1. an O vacancy with added 2 H near the interface of amorphous SiO2 on amorphous InGaZnO4 (model 2), 5.7 Å into the amorphous SiO2 from interface 2: hybrid DFT (HSE06) (remark: one site in one model; the passivant doesn't stay bonded at the defect) net spin moment (charge state +4) 0.00 μB
2. oxygen vacancy in 1:2:1 amorphous In-Ga-Zn oxide (In:Ga:Zn cation ratio), O-site average, local bonding environment 1 In/1 Ga/1 Zn: DFT (r2SCAN) (remark: a learned potential made the glass; not checked against measurements) energy relative to the average O site (charge +2) 0.02 eV